Mn$_{3}$CuZn$_{4}$ (Im$\bar{3}$m, #229)
functional: PET-OMat-S (machine-learned potential)
V/N: 13.5 Å³ per atom